First-principles data

| Crystal | Symmetry | Functional | Bulk modulus B [GPa] |
|---|---|---|---|
| CoGe3Pr | I4mm | r²SCAN | 105 |